formula  symmetry  system  theory  remark  γ_surf [J/m^2]
monoclinic Ba3V4O13  C2/c  (100) slab  DFT (r2SCAN)  -  0.4
orthorhombic HfO2  Pbca  (111) slab  DFT (r2SCAN)  -  1.4
orthorhombic Sr3NiCu2  Pnma  (101) slab, without spin polarization  DFT (r2SCAN)  -  0.6
tetragonal CdZnSn2N4  I-4  (101) slab  r2SCAN+rVV10  may be polar  2.2